First-principles data

Task: estimate the DFT (PBEsol) result for a (110)-oriented Fe3Co3Pt2Ni2 surface in No. 99 (5.9 Å thick film).
Answer: surface energy γ 2.49 J/m2

Q: What does r2SCAN meta-GGA give for Y2TaNbN4O2 in No. 5?
A: The S-wave velocity of the polycrystalline material is 3.478 km/s and the elastic-constant Debye temperature TD is 499.6 K.